Calculated properties

BEEF-vdW run on Ni3In2 in P63/mmc finished: density = 8.44 g/cm³, states at Fermi level = 0.32 per eV per atom
r2SCAN meta-GGA run on PaTaN3 in Cmcm finished: density = 12.40 g/cm³, cohesive energy = 7.38 eV/atom, states at Fermi level = 0.179 per eV per atom